Computed values

AlInGa₂P₄ (P3m1), ordered, space group P3m1, 10% unlike pairs
functional: DFT (PBEsol)
E_form: -0.36 eV/atom